C$_{20}$H$_{10}$F$_8$O$_4$ (P$\bar{1}$, no. 2)
functional: SevenNet-l3i5+D3(BJ) (machine-learned potential)
E$_{form}$: -0.55 eV per atom

strontium hafnium niobium sulfide (Sr$_2$HfNbS$_6$) (P4/mmm, no. 123)
functional: PBEsol
E$_{form}$: -1.54 eV per atom

intermetallic Cr$_5$Au$_3$ (P4/mmm, no. 123)
functional: PBEsol
remark: doubtful
E$_{form}$: 0.28 eV per atom

CoNi5S8 (F-43m)
functional: r²SCAN
E$_{form}$: -0.48 eV per atom

indium aluminum tungsten selenide (InAlWSe$_6$) (P$\bar{3}$1c, no. 163)
functional: PBEsol
E$_{form}$: -0.35 eV per atom

MgAg$_2$GeSe$_4$ (Aem2, no. 39)
functional: PBEsol
E$_{form}$: -0.35 eV per atom

dysprosium zinc silicide (DyZnSi) (P$\bar{6}$m2, no. 187)
functional: PBEsol
E$_{form}$: -0.63 eV per atom

As$_8$S$_9$ (R$\bar{3}$m, no. 166)
functional: PET-MAD-S 1.6 (machine-learned potential)
remark: doubtful: it includes the strain energy of another functional's geometry
E$_{form}$: -0.06 eV per atom

PtPd$_3$Te$_2$Se$_6$ (P1, no. 1)
functional: WC
remark: doubtful: it includes the strain energy of another functional's geometry
E$_{form}$: -0.32 eV per atom

LaCu5 (F-43m)
functional: BEEF-vdW
E$_{form}$: -0.14 eV per atom
measured: LaCu5 (P6/mmm): formation enthalpy -75.7 kJ/mol (298 K)

WGa12 (Im-3)
functional: SevenNet-l3i5 (machine-learned potential)
E$_{form}$: 0.01 eV per atom

CaCoGe (P4/nmm)
functional: mBEEF
remark: doubtful: it relaxed to a cell whose proportions differ from the given one's by over 8%
E$_{form}$: -0.44 eV per atom

Sc$_3$AsOS$_2$ (C2/m, no. 12)
functional: PBEsol
E$_{form}$: -2.05 eV per atom

titanium cobalt germanide (TiCo$_4$Ge$_3$) (I4/mmm, no. 139)
functional: r²SCAN
remark: doubtful
E$_{form}$: -0.20 eV per atom

SnCd$_3$SeTe$_3$ (R3m, no. 160)
functional: r²SCAN
E$_{form}$: -0.45 eV per atom

Ca$_3$Fe$_2$O$_5$F$_2$ (I4/mmm, no. 139)
functional: WC
remark: doubtful: it includes the strain energy of another functional's geometry
E$_{form}$: -2.70 eV per atom

tungsten titanium sulfide (WTiS$_4$) (Cm, no. 8)
functional: LDA
remark: doubtful: it includes the strain energy of another functional's geometry
E$_{form}$: -1.12 eV per atom

KHSeO$_3$ (potassium hydrogen selenite) (P$\bar{1}$, no. 2)
functional: TM
remark: doubtful: it includes the strain energy of another functional's geometry
E$_{form}$: -1.26 eV per atom
measured: KHSeO3 (phase not stated): formation enthalpy -773.49 kJ/mol (polycrystal, 298.15 K, solution calorimetry)

intermetallic CoFe$_6$ (R$\bar{3}$m, no. 166)
functional: vdW-DF2
remark: doubtful: it includes the strain energy of another functional's geometry
E$_{form}$: 0.26 eV per atom

HfSn$_2$S$_4$Se$_2$ (Cm, no. 8)
functional: PET-MAD-S 1.6+D3(BJ) (machine-learned potential)
E$_{form}$: -0.94 eV per atom

intermetallic PdCdIn$_4$ (P4/mmm, no. 123)
functional: PET-OMat-S (machine-learned potential)
E$_{form}$: -0.19 eV per atom

indium platinum silicide (InPtSi) (Pnma, no. 62)
functional: TM
E$_{form}$: -0.35 eV per atom

neptunium iridium germanide (NpIr$_2$Ge$_2$) (I4/mmm, no. 139)
functional: SevenNet-l3i5 (machine-learned potential)
E$_{form}$: -0.36 eV per atom

niobium carbide (Nb$_3$C$_2$) (Cmcm, no. 63)
functional: PBEsol
E$_{form}$: -0.52 eV per atom